Computed values

According to DFT-r2SCAN, Bi7Cu7KO8RuSe8 (No. 6) has an atomic volume of 18.1 A^3/atom.

According to DFT-r2SCAN, a H interstitial defect (H(i)) in Ga5NiSc (No. 123) has an Eb of one added H atom of -0.82 eV, a change in cell volume induced by one extra hydrogen atom of 3.9 Å3 and a net cell magnetic moment change ΔM for one added H atom of 0.00 Bohr magnetons.

At the r2SCANh level, B16Cu16OSe31 (No. 3) shows a density of 5.66 g/cm3 and an energy relative to competing phases of 37 meV atom⁻¹.

At the DFT-r2SCAN level, Cs8Ir7LaO24 (No. 166) shows a largest atomic magnetic moment of 0.92 Bohr magnetons and a saturation magnetisation μ_0M_s of 0.00 T.